Calculated properties

[r²SCAN] monoclinic In3Ga3N5As (Cm), S_N center (site 4 of 5), 1/15 substitution: N(E) within ~0.4 eV of EF = 0.082 states/eV per atom
[HSEsol] monoclinic silicon monotelluride (SiTe) (C2), two-dimensional (2D) nanosheet, 2-layer slab (remark: doubtful: this k-mesh is coarse for a metal): CBM depth below vacuum = 3.57 eV
[MACE-MPA-0 (machine-learned potential)] SrCaCo4GaB3 (C2): ΔEf = -0.20 eV atom⁻¹
[r²SCAN] tetragonal Zr2Ti2CrN5 (I4mm) (remark: not the ground state): N(E) within ~0.4 eV of EF = 0.364 states/eV per atom, electron spin polarization in an energy window around EF = 0.54 %, maximum atom-resolved spin moment = 2.615 μ_B
[SevenNet-l3i5 (machine-learned potential)] monoclinic Sc5SnTe5 (C2/m): average volume per atom = 28.0 Å³/atom
[HISS] orthorhombic Cu2CdSiS2Se2(1 1 0) (Fmm2), 13.9 Å thick film: ionization potential = 6.61 eV
[r2SCAN+SOC] cubic PdHg(1 1 0) (P2_13), 11.0 Å thick film: N(E) within ~0.2 eV of EF = 0.336 states/eV per atom
[r²SCAN] hexagonal Mg4In3 (P6_3/m): lattice parameter a = 8.366 Å, c lattice constant = 5.307 Å, crystal density = 4.560 g/cm³, mean nearest-neighbor separation = 3.049 Å, closest atom–atom distance = 3.040 Å
[PBEsol] tetragonal Hf4VN4(1 0 0) (I4/m), 10.3 Å thick film: workfunction = 2.66 eV
[MACE-MPA-0+D3(BJ) (machine-learned potential)] half-Heusler ZrPdGe (F-43m), Hf substituting for Zr, 1 in 8: energy of substitution = 0.14 eV
[HSE06] monoclinic Pt3Cu7(0 1 0) (C2/m), 3.7 Å thick film: N(E) within ~0.2 eV of EF = 0.268 states/eV per atom
[HSE06] tetragonal NdRhSi3 (I4mm): N(E) within ~0.2 eV of EF = 0.260 states/eV per atom, electron spin polarization in an energy window around EF = -0.59 %, maximum atom-resolved spin moment = 3.029 μ_B
[SevenNet-0 (machine-learned potential)] trigonal La3CrAl3Ge2 (P31m), neutral Cr_Al center, relative to the pure elements, supercell of 27 atoms: defect formation enthalpy ΔHf = 1.04 eV
[PBEsol] tetragonal ordered InAs0.25Sb0.75 (I-42m), neutral In_As center, relative to the pure elements, supercell of 32 atoms (remark: doubtful: the k-mesh, or the interpolation on it, may be too coarse): defect formation enthalpy ΔHf = 1.17 eV
[HSE06] NbRuRhAl (P4mm), (110) surface, 8.5 Å film (remark: doubtful: it includes the strain energy of another functional's geometry): surface formation energy = 2.20 J/m^2
[r²SCAN] RbAgC2 (P4/mmm), (110) surface, 12.6 Å film: CBM depth below vacuum = 2.30 eV